First-principles data

* YIn4N5 in I-4m2: HSE lowest optical phonon at the zone centre (negative if imaginary) 73.56 cm⁻¹
* KAg2SbSe4 in I-42m, No. 121: HSE volume 29.8 Å³/atom
* CsKH2O2 in P1, No. 1: r²SCAN (remark: doubtful: the cell and its end members may not have kept one structure) energy of mixing from KHO and CsHO in the Cmc21 structure 27.48 meV/atom
* CaPt3Si in I4mm, No. 107: HSE density of states within about 0.2 eV of the Fermi level 0.177 states/eV per atom
* CsKWO2F4 in Cm, No. 8, +3% biaxial strain in the (001) plane: GGA-PBEsol mean electronic relative permittivity 2.435, long-wavelength refractive index (mean over directions) 1.560
* BaIrZn3 in I4mm, No. 107: PET-OMAD-S (machine-learned potential) (remark: doubtful: it relaxed to a cell whose proportions differ from the given one's by over 8%) bulk modulus 61 GPa
* Mg6InSn in P-6m2, No. 187: r²SCAN density of states within about 0.2 eV of the Fermi level 0.344 states/eV per atom
* Cu2ZnSiS2Te2 in Fmm2, No. 42: r²SCAN hole mass (harmonic mean over directions) 0.443 m_e